Calculations on Ba2AuN in R3m with HISS yield a calculated Eg^dir of 1.502 eV and a reciprocal of the direction-averaged inverse hole effective mass of 1.012 m_e.

With HISS+SOC, we obtain for ordered Sn₀.₂₅Ge₀.₇₅Se₀.₇₅Te₀.₂₅ in R3m, rhombohedral a calculated Eg^dir of 0.812 eV.

Calculations on a two-dimensional (2D) nanosheet of GeBi₂Se₄ in R3̄m, rhombohedral (2 layers) with HSE06 yield a calculated Eg^dir of 0.977 eV.

With HSE06, we obtain for the LaTl₅Te₄(100) surface in C2/m, monoclinic (9.9 Å film) a calculated Eg^dir of 1.902 eV.

With r²SCAN, we obtain for the (11-20) surface of HgZn4Se2Te3 in R3m (4.2 Å film) a calculated Eg^dir of 2.396 eV.

Experimentally, bulk CaCl2 (Pnnm) has a band gap of 10.5 eV (single crystal, XPS and quantum yield). With mBEEF, we obtain for the tetragonal calcium chloride(101) surface (13.9 Å film) a calculated Eg^dir of 5.799 eV.

With HISS, we obtain for CuZnGaSe₃ in Cm, monoclinic a calculated Eg^dir of 1.616 eV.

Calculations on As2SSe2 in R-3m with r²SCAN+SOC yield a calculated Eg^dir of 0.631 eV.

With HSE06, we obtain for Cs3NaTe4 in Immm a calculated Eg^dir of 1.463 eV.

With PBEsol, we obtain for the In₂Ga₂BAs₅(010) surface in Cm, monoclinic (4.0 Å film) a calculated Eg^dir of 1.426 eV.

Calculations on the fluorite-type uranium dinitride(111) surface (9.0 Å film) with mTASK yield a calculated Eg^dir of 1.353 eV.

With WC, we obtain for the ordered Hg₀.₅Zn₀.₅S₀.₇₅Se₀.₂₅(010) surface in Cm, monoclinic (10.0 Å film) a calculated Eg^dir of 1.504 eV.

With HSE06, we obtain for the ordered Mg₀.₂Cd₀.₈O(110) surface in I4/mmm, tetragonal (6.9 Å film) a calculated Eg^dir of 1.972 eV.

Calculations on LaAs₂ (lanthanum diarsenide) in P2₁/c, monoclinic with r²SCAN yield a calculated Eg^dir of 0.966 eV.

Calculations on the CaHgBr₂(112̄0) surface in R3̄m, rhombohedral (8.3 Å film) with HSE06 yield a calculated Eg^dir of 3.381 eV.

Calculations on LaBiTe in Pnma, orthorhombic with HSE06 yield a calculated Eg^dir of 0.793 eV.

With r²SCAN, we obtain for the (110) surface of Rb3TaSe2Po2 in Fmm2 (8.5 Å film) a calculated Eg^dir of 1.994 eV.

Calculations on a two-dimensional (2D) nanosheet of PbClI in P3m1, trigonal (1 layer) with HSE06 yield a calculated Eg^dir of 4.016 eV.

With HSE06, we obtain for the (100) surface of SrBe2N2 in I4/mcm (11.2 Å film) a calculated Eg^dir of 2.774 eV.

Experiment gives ZnSe (F-43m) a band gap of 2.7 eV (p-type). Calculations on the (112̄0) face of ZnSe (zinc selenide) in R3m, rhombohedral (6.0 Å film) with HSEsol yield a calculated Eg^dir of 3.101 eV.

With HSE12s, we obtain for the SrAuAs(112̄0) surface in P6̄m2, hexagonal (8.8 Å film) a calculated Eg^dir of 0.334 eV.

Calculations on the ordered Cd₀.₇₅Hg₀.₂₅S₀.₅Te₀.₅(112̄0) surface in P3m1, trigonal (4.4 Å film) with HSE06 yield a calculated Eg^dir of 2.922 eV.

With HSE06+D3, we obtain for a two-dimensional (2D) nanosheet of ZrPtSe₄ in C2/m, monoclinic (1 layer) a calculated Eg^dir of 1.304 eV.

Calculations on the (100) surface of YWN3 in Ama2 (3.7 Å film) with HSEsol yield a calculated Eg^dir of 2.403 eV.

With r²SCAN, we obtain for the Sr₆S₅Se(010) surface in C2/m, monoclinic (19.1 Å film) a calculated Eg^dir of 2.487 eV.

Calculations on ordered In₀.₅Ga₀.₅Te in P3̄m1, trigonal with r²SCAN+D3(BJ) yield a calculated Eg^dir of 0.720 eV.

With N12, we obtain for the Cs₂SiH₆(110) surface in Fm3̄m, cubic (8.9 Å film) a calculated Eg^dir of 2.268 eV.

Calculations on the In₂GaP₂Sb(100) surface in I4̄m2, tetragonal (8.4 Å film) with HSE06 yield a calculated Eg^dir of 1.145 eV.

With TASK, we obtain for the Ba₃ZnN₂O(110) surface in P4/mmm, tetragonal (14.4 Å film) a calculated Eg^dir of 1.278 eV.

Calculations on PbCdOCl₂ in P2₁/c, monoclinic with PBEsol yield a calculated Eg^dir of 3.245 eV.

Calculations on the HgP₂(001) surface in P4₃2₁2, tetragonal (14.7 Å film) with HISS yield a calculated Eg^dir of 2.392 eV.

Calculations on the (111) surface of Cs2PoI6 in Fm-3m (20.3 Å film) with HSEsol yield a calculated Eg^dir of 2.490 eV.